DFT results

According to RPBE, C diffusion along the Σ11 (113)[11̄0] symmetric tilt grain boundary in fcc Ir (remark: the same calculation in r2SCAN missed its lab check) has a ΔE for moving the solute from its most stable bulk Ir site to the segregation site (negative = downhill) of -0.50 eV.